Calculated properties

Calculations on imidazole adsorbed on clean ruthenium (0001) surface (surface cell area 1.01 nm²) with r2SCAN+rVV10 yield a nearest-neighbor distance from the molecule's C to surface Ru of 2.16 Å, a nearest-neighbor distance from the molecule's N to surface Ru of 2.14 Å, a maximum N-C bond strain in the molecule on adsorption of 6 % and a Q$_{Bader}$(adsorbate) of -0.42 e.